LDA gives the (11-20) surface of PdAuSn2 (P-3m1, trigonal) (4.2 Å film) an E_vac − E_F of 4.63 eV.
AM05 predicts that Hg_In in Cu2InAlO4 (R-3m, rhombohedral) (1 in 4) (remark: doubtful: it includes the strain energy of another functional's geometry) has a substitutional energy of 3.35 eV.